DFT results

When GaBP2 in P3m1 is calculated with PET-OMAD-S (machine-learned potential), the lowest optical phonon at the zone centre (negative if imaginary) is 59.28 cm⁻¹.
When KLiZnS₂ in I4̄m2 is calculated with PBEsol, the lowest optical phonon at the zone centre (negative if imaginary) is 81.83 cm⁻¹, the mean electronic relative permittivity is 4.552, the long-wavelength refractive index (mean over directions) is 2.134 and the birefringence (extraordinary less ordinary index) is -0.169.
We ran PBEsol on RuAl₂ in I4/mmm (+2% uniaxial strain along [100], other dimensions held) and found that its lowest optical phonon at the zone centre (negative if imaginary) is 242.6 cm⁻¹.
We ran SevenNet-0 (machine-learned potential) on ordered Sn₀.₅Si₀.₅O₂ in P2₁ and found that its lowest optical phonon at the zone centre (negative if imaginary) is -25.30 cm⁻¹.
We ran rVV10 on FeBN₂ in P6̄m2 and found that its lowest optical phonon at the zone centre (negative if imaginary) is -428.9 cm⁻¹.
When GaSb-I (+4.5% biaxial strain in the (001) plane) is calculated with PBEsol, the lowest optical phonon at the zone centre (negative if imaginary) is 206.5 cm⁻¹.
We ran Tersoff (force field) on ordered Si₀.₅Ge₀.₅ in P3m1 (-0.5% uniaxial strain along [1-100]) and found that its lowest optical phonon at the zone centre (negative if imaginary) is 81.45 cm⁻¹.
We ran SevenNet-0 (machine-learned potential) on BeNiO₂ in P3m1 and found that its lowest optical phonon at the zone centre (negative if imaginary) is 129.3 cm⁻¹.
We ran GFN1-xTB (tight binding) on LiAg₇ in Fm3̄m and found that its lowest optical phonon at the zone centre (negative if imaginary) is 59.75 cm⁻¹.
When Ni₄GePt in P6̄m2 is calculated with SevenNet-l3i5 (machine-learned potential), the lowest optical phonon at the zone centre (negative if imaginary) is -66.96 cm⁻¹.
When CuSe₂NbO₇ in Cmcm is calculated with MACE-MPA-0+D3(BJ) (machine-learned potential), the lowest optical phonon at the zone centre (negative if imaginary) is -128.4 cm⁻¹.
We ran PBEsol on CaGa₂ in P6₃/mmc (+2% biaxial strain in the (0001) plane) and found that its lowest optical phonon at the zone centre (negative if imaginary) is 106.3 cm⁻¹.